{"compound": "AlMgY", "space_group": "Imma, orthorhombic", "system": "with the lattice vectors of CaMgAl", "method": "OFR2", "density of states within about 0.2 eV of the Fermi level [states/eV per atom]": 0.828}
{"compound": "NbSi2C3", "space_group": "P3m1, trigonal", "method": "r2SCAN meta-GGA", "density of states within about 0.2 eV of the Fermi level [states/eV per atom]": 0.453, "Drude plasma energy (mean over directions) [eV]": 2.777, "Drude plasma energy (in the basal plane) [eV]": 2.889, "Drude plasma energy (along c) [eV]": 2.539, "resistivity times mean free path, ρλ (mean over directions) [10⁻¹⁶ Ω m²]": 16.57, "resistivity times mean free path, ρλ (in the basal plane) [10⁻¹⁶ Ω m²]": 15.87}
{"compound": "Mo2SiP", "space_group": "P4mm", "method": "AM05", "density of states within about 0.2 eV of the Fermi level [states/eV per atom]": 0.370, "mean Fermi velocity [10⁵ m/s]": 5.037}
{"compound": "ZrRhNiGa", "space_group": "F-43m", "method": "DFT (PBEsol)", "density of states within about 0.2 eV of the Fermi level [states/eV per atom]": 0.754, "mean Fermi velocity [10⁵ m/s]": 3.480, "shear modulus (Hill average) [GPa]": 20.89, "Young's modulus (Hill average) [GPa]": 60.37, "elastic constant C11 [GPa]": 189.6, "elastic constant C12 [GPa]": 179.4}
{"compound": "CuLaSi3", "space_group": "I4mm, tetragonal", "method": "HSE06 hybrid DFT", "density of states within about 0.2 eV of the Fermi level [states/eV per atom]": 0.320}
{"compound": "B19 RhMo", "space_group": "Pmma, orthorhombic", "system": "strained +1.5% in shear between [100] and [001]", "method": "r2SCAN meta-GGA", "density of states within about 0.2 eV of the Fermi level [states/eV per atom]": 0.744, "mean Fermi velocity [10⁵ m/s]": 5.206, "energy relative to the unstrained cell [meV/atom]": 0.836, "shear stress [GPa]": 1.443}
{"compound": "AuZnSr4", "space_group": "P4/mmm, tetragonal", "method": "DFT (PBEsol)", "density of states within about 0.2 eV of the Fermi level [states/eV per atom]": 1.339, "Drude plasma energy (mean over directions) [eV]": 3.017, "Drude plasma energy (in the basal plane) [eV]": 2.898, "Drude plasma energy (along c) [eV]": 3.241, "resistivity times mean free path, ρλ (mean over directions) [10⁻¹⁶ Ω m²]": 16.28, "resistivity times mean free path, ρλ (in the basal plane) [10⁻¹⁶ Ω m²]": 17.26}
{"compound": "BaCuSnSb", "space_group": "Cmcm", "method": "DFT-LDA", "density of states within about 0.2 eV of the Fermi level [states/eV per atom]": 0.393}
{"compound": "PtCoSe4", "space_group": "P2/m, monoclinic", "method": "DFT-LDA", "density of states within about 0.2 eV of the Fermi level [states/eV per atom]": 0.354}
{"compound": "hcp Lu", "system": "(11-20) plane strained biaxially by +1%", "method": "r2SCAN meta-GGA", "density of states within about 0.2 eV of the Fermi level [states/eV per atom]": 1.688, "mean Fermi velocity [10⁵ m/s]": 2.953, "Drude plasma energy (mean over directions) [eV]": 4.012, "resistivity times mean free path, ρλ (mean over directions) [10⁻¹⁶ Ω m²]": 10.21, "energy relative to the unstrained cell [meV/atom]": 1.988, "mean in-plane stress, positive in tension [GPa]": 0.976}
{"compound": "ZnMn2Y", "space_group": "R3m, rhombohedral", "method": "optB86b-vdW", "density of states within about 0.2 eV of the Fermi level [states/eV per atom]": 0.803, "mean Fermi velocity [10⁵ m/s]": 2.479, "largest spin moment on one atom [μB]": 0.005}
{"compound": "AlRh2W", "space_group": "P4/mmm, tetragonal", "method": "TM", "density of states within about 0.2 eV of the Fermi level [states/eV per atom]": 0.301, "mean Fermi velocity [10⁵ m/s]": 6.167}
{"compound": "AlGa3N2As2", "space_group": "Cm, monoclinic", "method": "r2SCAN+SOC", "density of states within about 0.2 eV of the Fermi level [states/eV per atom]": 0.099}
{"compound": "PdZn4La", "space_group": "F-43m, cubic", "method": "DFT-LDA", "density of states within about 0.2 eV of the Fermi level [states/eV per atom]": 0.584}
{"compound": "NiFePt2Ca4N2", "space_group": "I4/mmm, tetragonal", "system": "(001) plane strained biaxially by -1.6%", "method": "EV93", "density of states within about 0.2 eV of the Fermi level [states/eV per atom]": 0.341, "spin polarisation near the Fermi level [%]": 31.36, "largest spin moment on one atom [μB]": 2.240}
{"compound": "VWN", "space_group": "P3m1, trigonal", "method": "HSE06 hybrid DFT", "density of states within about 0.2 eV of the Fermi level [states/eV per atom]": 0.527, "mean Fermi velocity [10⁵ m/s]": 6.141, "shear modulus (Hill average) [GPa]": 138.6, "Young's modulus (Hill average) [GPa]": 363.1, "elastic constant C11 [GPa]": 517.5, "elastic constant C12 [GPa]": 173.8}